Formula & Space group & Case & Functional & Remark & Direct multiphonon capture cross-section at 300 K (electron capture at charge +3) [cm²] \\
\hline
β-gallium oxide & C2/m & C_i defect, net magnetization 1 μB (q = +3), 0 μB (q = +2), metastable geometry for q = +2 & HISS + one-dimensional multiphonon theory with HSE06 coupling & one charge is never the lowest (negative U); a lower electronic state was found; one vibration describes it poorly; near or past the s-wave limit, so it only shows fast capture; such values missed their lab check badly, and real capture can be far faster & 1.1e-11 \\